DFT-r2SCAN predicts that HfMgPtZn [F-43m, #216] has a density of states within about 0.4 eV of the Fermi level of 0.380 states/eV per atom.